crystal	symmetry	system	functional	interatomic separation r(Ga-C) for the 4 C atoms closest to Ga [Å]	longitudinal force constant ΦL(Ga–C) for the 4 C atoms nearest to Ga [eV/Å²]
3C-SiC	F-43m	Ga on Si's site, charge -1	HSE06	1.99	8.6